Calculated properties

PBEsol gives AgAsO$_{2}$ (C2) a Voigt–Reuss–Hill shear modulus of 17.09 GPa, a VRH Young's modulus of 46.06 GPa, a Poisson's ratio from the Hill-averaged bulk and shear moduli of 0.347, a shear sound speed (polycrystalline) of 1.763 km s⁻¹ and a Debye temperature from elastic constants of 233.1 K.